Calculated properties

r2SCAN+D3(BJ) gives a 2D sheet of MoNbSe₃Te (Pmn2₁) (3 ML) a mean distance to the nearest neighbour of 2.584 Å, a height between the outermost atoms of 16.77 Å and a mean spacing of the layers of 6.607 Å. r2SCAN meta-GGA gives a (1 0 0)-oriented surface of NiRuSi (Pnma) (8.2 Å slab) a mean distance to the nearest neighbour of 2.308 Å, a distance between the film's outermost nuclei of 7.445 Å and a shortest distance between two atoms of 2.246 Å. DFT (PBEsol) gives a (1 1 0)-oriented surface of CoMnRhZn (F4̄3m) (6.1 Å slab) a mean distance to the nearest neighbour of 2.424 Å, a distance between the film's outermost nuclei of 4.557 Å and a shortest distance between two atoms of 2.330 Å. r2SCAN meta-GGA gives a (1 1 0)-oriented surface of Cu₂In₄Sr₃ (C2/m) (4.3 Å slab) a mean distance to the nearest neighbour of 2.714 Å, a distance between the film's outermost nuclei of 2.742 Å and a shortest distance between two atoms of 2.556 Å. HSE06 hybrid DFT gives a (101̄0)-oriented surface of CaCdCs₂I₆ (P3̄m1) (21.4 Å slab) a mean distance to the nearest neighbour of 3.236 Å, a distance between the film's outermost nuclei of 19.56 Å and a shortest distance between two atoms of 2.953 Å. DFT (PBEsol) predicts that a (101̄1)-oriented surface of HfMn₆Sn₆ (P6/mmm) (4.1 Å slab) has a mean distance to the nearest neighbour of 2.660 Å, a distance between the film's outermost nuclei of 3.391 Å and a shortest distance between two atoms of 2.560 Å. HSE06 hybrid DFT gives the (010) surface of CaLa2ZrO6 (P21/c) (6.0 Å film) a mean distance to the nearest neighbour of 2.121 Å, a distance between the film's outermost nuclei of 5.134 Å and a shortest distance between two atoms of 1.954 Å. HSE06 hybrid DFT predicts that a (112̄0)-oriented surface of ordered Cd₀.₇₅Zn₀.₂₅S (R3m) (6.0 Å slab) has a mean distance to the nearest neighbour of 2.414 Å, a distance between the film's outermost nuclei of 4.434 Å and a shortest distance between two atoms of 2.263 Å. r2SCAN meta-GGA predicts that a (0 1 0)-oriented surface of Ag₂Ba₂Sn (C2/c) (12.6 Å slab) has a mean distance to the nearest neighbour of 3.045 Å, a distance between the film's outermost nuclei of 11.44 Å and a shortest distance between two atoms of 2.769 Å. HSE06 hybrid DFT predicts that a (1 1 0)-oriented surface of clinopyroxene FeGe₂NaO₆ (13.1 Å slab) (remark: not the ground state) has a mean distance to the nearest neighbour of 1.815 Å, a distance between the film's outermost nuclei of 12.85 Å and a shortest distance between two atoms of 1.720 Å. r2SCAN meta-GGA predicts that a (101̄0)-oriented surface of CoGa₃La₃Sn₂ (P6̄2m) (12.8 Å slab) has a mean distance to the nearest neighbour of 2.691 Å, a distance between the film's outermost nuclei of 11.09 Å and a shortest distance between two atoms of 2.512 Å. HSE06 hybrid DFT gives the (10-10) surface of KFeMo2O8 (P-3m1) (4.9 Å film) (remark: doubtful: the cell's symmetry or starting geometry may have kept it from a lower structure) a mean distance to the nearest neighbour of 1.798 Å, a distance between the film's outermost nuclei of 3.309 Å and a shortest distance between two atoms of 1.697 Å. HSE06 hybrid DFT predicts that a (0 1 0)-oriented surface of Ga₂NP (Cm) (3.5 Å slab) has a mean distance to the nearest neighbour of 1.953 Å, a distance between the film's outermost nuclei of 3.341 Å and a shortest distance between two atoms of 1.840 Å. r2SCAN meta-GGA predicts that a (1 0 0)-oriented surface of CoSnTi (Pnma) (12.4 Å slab) has a mean distance to the nearest neighbour of 2.445 Å, a distance between the film's outermost nuclei of 10.79 Å and a shortest distance between two atoms of 2.329 Å. r2SCAN+D3(BJ) predicts that a 2D sheet of MoReS₃Se (Cm) (2 ML) has a mean distance to the nearest neighbour of 2.400 Å, a height between the outermost atoms of 9.648 Å and a mean spacing of the layers of 6.272 Å. r2SCAN meta-GGA gives a (1 1 0)-oriented surface of IrRuSc₂ (Fm3̄m) (4.5 Å slab) a mean distance to the nearest neighbour of 2.650 Å, a distance between the film's outermost nuclei of 2.303 Å and a shortest distance between two atoms of 2.645 Å.